DFT results

Within r²SCAN+rVV10, atomic chlorine on hydrogen-terminated silicon (110) with one hydrogen per top-layer silicon atom (at an adsorbate coverage of 0.80 per square nanometre) (remark: a bond of the surface opens) is found to have a surface deformation energy of 2.17 eV, an adsorbate-surface interaction energy E_int at the adsorbed geometry of -3.92 eV, a nonlocal dispersion contribution to the adsorption energy of -0.07 eV, a ΔZPE_ads of 0.03 eV and a highest-frequency harmonic mode of the adsorbate of 509 cm⁻¹.
SF6 adsorbed on α-cristobalite SiO2(101) with 4.9 Si-CH3 per nm² (coverage 0.61 per nm², intact) was studied in r²SCAN+rVV10, where its surface deformation energy equals 0.00 eV, its energy cost of distorting the adsorbate from its free geometry to its adsorbed geometry equals 0.00 eV, its adsorbate-surface interaction energy E_int at the adsorbed geometry equals -0.22 eV and its nonlocal dispersion contribution to the adsorption energy equals -0.17 eV.
Within r²SCAN+rVV10, HNEtMe adsorbed on hydroxylated monoclinic HfO2(-111), with 2.3 terminal OH and 2.3 bridging OH per nm² (coverage 0.76 per nm², intact) is found to have a surface deformation energy of 0.29 eV, an energy cost of distorting the adsorbate from its free geometry to its adsorbed geometry of 0.11 eV, an adsorbate-surface interaction energy E_int at the adsorbed geometry of -1.94 eV and a nonlocal dispersion contribution to the adsorption energy of -0.41 eV.
RuO4 adsorbed on hydroxylated α-Al2O3(0001), with 15.3 bridging OH per nm² (coverage 0.73 per nm², intact) was studied in r²SCAN+rVV10 (remark: the gap nearly closes, so it's sensitive to the cell and method), where its surface deformation energy equals 0.05 eV, its energy cost of distorting the adsorbate from its free geometry to its adsorbed geometry equals 0.10 eV, its adsorbate-surface interaction energy E_int at the adsorbed geometry equals -0.79 eV, its nonlocal dispersion contribution to the adsorption energy equals -0.29 eV, its ΔZPE_ads equals 0.02 eV and its highest-frequency harmonic mode of the adsorbate equals 972 cm⁻¹.
Within r²SCAN+rVV10, SiBr4 adsorbed on bare Cu(111) (coverage 1.14 per nm², intact) (remark: at best metastable, as a reacted form is lower in r2SCAN+rVV10) is found to have a surface deformation energy of 0.01 eV, an energy cost of distorting the adsorbate from its free geometry to its adsorbed geometry of 0.01 eV, an adsorbate-surface interaction energy E_int at the adsorbed geometry of -0.71 eV, a nonlocal dispersion contribution to the adsorption energy of -0.51 eV, a ΔZPE_ads of 0.00 eV and a highest-frequency harmonic mode of the adsorbate of 488 cm⁻¹.
COS adsorbed on TiN(111) with a full monolayer of NH at the next N lattice sites (coverage 1.08 × 10¹⁴ cm⁻², molecular state) was studied in r²SCAN+rVV10 (remark: an idealized termination; at best metastable, as a reacted form is lower in r2SCAN+rVV10), where its surface deformation energy equals 0.00 eV, its energy cost of distorting the adsorbate from its free geometry to its adsorbed geometry equals 0.00 eV, its adsorbate-surface interaction energy E_int at the adsorbed geometry equals -0.23 eV, its nonlocal dispersion contribution to the adsorption energy equals -0.17 eV, its ΔZPE_ads equals 0.01 eV and its highest-frequency harmonic mode of the adsorbate equals 2095 cm⁻¹.
SiMe3(OMe) adsorbed on amorphous Si2N2O with 1.7 NH2, 3.4 OH and 3.4 NH per nm² (coverage 0.85 × 10¹⁴ cm⁻², molecular state) was studied in r²SCAN+rVV10 (remark: one small patch, and a learned potential made the glass; the surface is metastable, as it has a lower form), where its surface deformation energy equals 0.06 eV, its energy cost of distorting the adsorbate from its free geometry to its adsorbed geometry equals 0.04 eV, its adsorbate-surface interaction energy E_int at the adsorbed geometry equals -0.89 eV and its nonlocal dispersion contribution to the adsorption energy equals -0.35 eV.
the ClF3 + bare rutile TiO2(110) system (coverage 0.87 × 10¹⁴ cm⁻², molecular state) was studied in r²SCAN+rVV10 (remark: at best metastable, as a reacted form is lower in r2SCAN+rVV10), where its surface deformation energy equals 0.30 eV, its energy cost of distorting the adsorbate from its free geometry to its adsorbed geometry equals 0.30 eV, its adsorbate-surface interaction energy E_int at the adsorbed geometry equals -1.53 eV, its nonlocal dispersion contribution to the adsorption energy equals -0.29 eV, its ΔZPE_ads equals 0.03 eV and its highest-frequency harmonic mode of the adsorbate equals 685 cm⁻¹.
Within r²SCAN+rVV10, F adatom on clean m-ZrO2(-111) (at an adsorbate coverage of 0.75 per square nanometre) is found to have a surface deformation energy of 2.27 eV, an adsorbate-surface interaction energy E_int at the adsorbed geometry of -5.41 eV, a nonlocal dispersion contribution to the adsorption energy of -0.13 eV, a ΔZPE_ads of 0.05 eV and a highest-frequency harmonic mode of the adsorbate of 466 cm⁻¹.
Within r²SCAN+rVV10, SiH3(NiPr2) adsorbed on Ir(111), with a quarter layer of O in fcc hollows (2×2) (coverage 0.98 per nm², intact) (remark: at best metastable, as a reacted form is lower in r2SCAN+rVV10) is found to have a surface deformation energy of 0.01 eV, an energy cost of distorting the adsorbate from its free geometry to its adsorbed geometry of 0.06 eV, an adsorbate-surface interaction energy E_int at the adsorbed geometry of -1.02 eV and a nonlocal dispersion contribution to the adsorption energy of -0.67 eV.